Computed values

crystal; symmetry; case; method; remark; result
Ti₄Co₇Ge₆; Im3̄m; -; r²SCAN; doubtful: the average over energy may be far from the value at the Fermi level itself, and can even change the other way; mean density of states in a window of roughly ±0.4 eV centred on E_F 0.744 states/eV per atom
PtTa₂S₆; C2/m; bromine on the sulfur site (site 2 of 3), 1 of 18 replaced; rVV10; -; mean density of states in a window of roughly ±0.4 eV centred on E_F 0.155 states/eV per atom
Tl₂CrFI₃; Immm; -; r²SCAN; -; "mean density of states in a window of roughly ±0.4 eV centred on E_F 0.123 states/eV per atom; degree of spin polarisation around E_F 99.00 %; largest local magnetic moment (spin contribution) 3.316 μ_B"
Zr₂InN; P6₃/mmc; aluminum on the indium site, 1 of 8 replaced; LDA; -; mean density of states in a window of roughly ±0.4 eV centred on E_F 0.396 states/eV per atom